Calculated properties

Within r2SCAN, a neutral ruthenium monovacancy in ThCr2Si2-type BaRu$_2$As$_2$ (space group I4/mmm, #139) (25-atom host supercell, chemical potentials taken from the elemental phases) is found to have a formation enthalpy of 1.16 eV.
A (010)-oriented surface of LuBiO$_4$ (space group C2/c, #15) (10.9 Å thick film) was studied in TM, where its ionization potential equals 7.15 eV.